1. hexagonal NbNaSe2 (space group P6_3/mmc), temp. 300 K: r2SCAN lattice thermal conductivity within one 100 nm grain (a) 7.9 W/(m K), lattice thermal conductivity within one 100 nm grain (b) 7.9 W/(m K), lattice thermal conductivity within one 100 nm grain (c) 3.2 W/(m K)
2. triclinic SrGe2O5 (space group P-1), hole carriers: r2SCAN+SOC Seebeck coefficient at 600 K (doping 1e+18 per cm³) 780 μV/K, Seebeck coefficient at 600 K (doping 1e+19 per cm³) 582 μV/K, Seebeck coefficient at 600 K (doping 1e+20 per cm³) 383 μV/K, Seebeck coefficient at 600 K (doping 1e+21 per cm³) 185 μV/K
3. tetragonal SnGaAgTe4 (space group I-4): r2SCAN+rVV10 and r2SCAN elastic constant (C16) -1.0 GPa
4. orthorhombic perovskite TiBaO3: HSE06 electronic permittivity 4.88, refractive index 2.21, birefringence 0.111, reflectance below the gap 0.142, electronic polarisability 8.77 Å³ per formula unit; vs measured: refractive index 2.395 (orthorhombic, at 589 nm, least principal value), size of the birefringence 0.115 (orthorhombic, single crystal, 273 K, n_a - n_b, orthorhombic axes, a polar); TiBaO3 (P4mm): electronic permittivity 5.76 (approximate, square of visible refractive index 2.4)
5. Ag2CdSnS4 (space group Pm), electrons: HSE06+SOC Seebeck coefficient at 300 K (doping 1e+18 per cm³) -254 μV/K, Seebeck coefficient at 300 K (doping 1e+19 per cm³) -100 μV/K, Seebeck coefficient at 300 K (doping 1e+20 per cm³) -33 μV/K
6. double perovskite MnCoY2O6: r2SCAN+U rms displacement along one axis at 0 K (Y) 0.035 Å, rms displacement along one axis at 0 K (Co) 0.038 Å, rms displacement along one axis at 0 K (Mn) 0.034 Å, rms displacement along one axis at 0 K (O) 0.054 Å
7. monoclinic Al3InN4 (space group Cm): r2SCAN highest mode slope 5.0 cm-1/GPa, highest mode Gruneisen parameter 1.28, least Gruneisen parameter of modes from 50 cm-1 -0.7, bulk modulus 189 GPa
8. InPS4 (space group I-4): r2SCAN (remark: signs depend on the cell's orientation) electrons' part of the Pockels coefficient (r41) 2.98 pm/V, electrons' part of the Pockels coefficient (r13) 3.19 pm/V, electrons' part of the Pockels coefficient (r63) 3.14 pm/V, electrons' part of the Pockels coefficient (r51) 3.04 pm/V